## TiMo<sub>2</sub>S<sub>5</sub>Se [Cm, monoclinic]
DFT-LDA results
density of states within about 0.2 eV of the Fermi level: 0.381 states/eV per atom

## Sc4RhPt2Zn [R-3m], (10-10) surface, 5.3 Å film
DFT (PBEsol) results
density of states within about 0.2 eV of the Fermi level: 0.826 states/eV per atom

## NbW<sub>2</sub>Si<sub>6</sub> (1 1 0) surface [I4/mmm, tetragonal], 4.5 Å thin film
DFT (PBEsol) results
density of states within about 0.2 eV of the Fermi level: 0.756 states/eV per atom

## FrNa<sub>2</sub>Bi [Pmmn, orthorhombic]
MS-B86bl results
density of states within about 0.2 eV of the Fermi level: 0.149 states/eV per atom

## Zr<sub>3</sub>TaTe<sub>8</sub> [R-3m, rhombohedral], atomically thin sheet, 2-layer-thick film
r²SCAN+SOC results
remark: doubtful
density of states within about 0.2 eV of the Fermi level: 0.380 states/eV per atom

## IrZn<sub>2</sub>Ge (0001) surface [P6<sub>3</sub>/mmc, hexagonal], 4.1 Å thin film
LDA+SOC results
density of states within about 0.2 eV of the Fermi level: 0.220 states/eV per atom

## ZrVSnSe<sub>6</sub> [Cm, monoclinic], atomically thin sheet, 1L nanosheet
DFT-LDA results
density of states within about 0.2 eV of the Fermi level: 0.544 states/eV per atom
largest spin moment on one atom: 1.006 μB

## Hf<sub>4</sub>Ru<sub>3</sub>Ir [I4/mmm, tetragonal]
optB88-vdW results
density of states within about 0.2 eV of the Fermi level: 0.570 states/eV per atom

## CoNi<sub>3</sub> (10-10) surface [R-3m, rhombohedral], 4.9 Å thin film
r2SCAN meta-GGA results
density of states within about 0.2 eV of the Fermi level: 1.032 states/eV per atom
spin polarisation near the Fermi level: -69.57 %
largest spin moment on one atom: 2.068 μB

## TiAuAl [I4mm]
WC results
density of states within about 0.2 eV of the Fermi level: 0.552 states/eV per atom
mean Fermi velocity: 3.920 10⁵ m/s

## La<sub>2</sub>Rh<sub>2</sub>Zn [C2/c, monoclinic]
HSE06 hybrid DFT results
density of states within about 0.2 eV of the Fermi level: 0.428 states/eV per atom

## Fe<sub>2</sub>CoPdNi<sub>2</sub> (1 0 0) surface [C2/m, monoclinic], 7.5 Å thin film
r2SCAN meta-GGA results
density of states within about 0.2 eV of the Fermi level: 0.769 states/eV per atom
spin polarisation near the Fermi level: -58.28 %
largest spin moment on one atom: 3.240 μB

## NbRh2Al, (110) film, about 8 Å thick, with Sn for the outermost Al
HISS results
density of states within about 0.2 eV of the Fermi level: 0.541 states/eV per atom

## Ta<sub>3</sub>Mo<sub>2</sub>Rh (0 1 0) surface [Cmmm, orthorhombic], 6.7 Å thin film
DFT (PBEsol) results
density of states within about 0.2 eV of the Fermi level: 1.014 states/eV per atom

## Ta<sub>2</sub>W<sub>9</sub>Mo, (10-10)-cut slab, approximately 8 Å thick, {211} in cubic notation, with niobium replacing the outermost tungsten
HSE12s results
remark: doubtful
density of states within about 0.2 eV of the Fermi level: 0.581 states/eV per atom

## ZrNbCAs [P-3m1, trigonal]
optB88-vdW results
density of states within about 0.2 eV of the Fermi level: 0.196 states/eV per atom

## LaZr<sub>2</sub>Sn (0 0 1) surface [Cmcm, orthorhombic], 4.4 Å thin film
AM05 results
density of states within about 0.2 eV of the Fermi level: 1.025 states/eV per atom

## InAuZrTe3, (010) film, about 8 Å thick (on the ordered crystal's own axes), with Hg for the outermost In
HSE06 hybrid DFT results
density of states within about 0.2 eV of the Fermi level: 0.425 states/eV per atom

## LaRuNiAs<sub>2</sub> (1 0 0) surface [P4/nmm, tetragonal], 8.5 Å thin film
DFT-LDA results
density of states within about 0.2 eV of the Fermi level: 0.801 states/eV per atom

## CoPt<sub>2</sub>Pd (11-20) surface [R-3m, rhombohedral], 6.8 Å thin film
WC results
density of states within about 0.2 eV of the Fermi level: 1.188 states/eV per atom
spin polarisation near the Fermi level: -26.84 %
largest spin moment on one atom: 2.111 μB

## Ni<sub>8</sub>Sb [I4/mmm, tetragonal]
vdW-DF-C09 results
density of states within about 0.2 eV of the Fermi level: 1.449 states/eV per atom
spin polarisation near the Fermi level: -39.14 %
largest spin moment on one atom: 0.274 μB

## Zr<sub>2</sub>CoGe<sub>2</sub> (0 1 0) surface [C2/m, monoclinic], 7.9 Å thin film
HSE12s results
density of states within about 0.2 eV of the Fermi level: 0.558 states/eV per atom

## BaRhCu<sub>2</sub> (11-20) surface [R-3m, rhombohedral], 6.4 Å thin film
DFT (PBEsol) results
density of states within about 0.2 eV of the Fermi level: 0.680 states/eV per atom

## Zr<sub>2</sub>Zn<sub>3</sub> [Fdd2, orthorhombic]
optPBE-vdW results
density of states within about 0.2 eV of the Fermi level: 0.988 states/eV per atom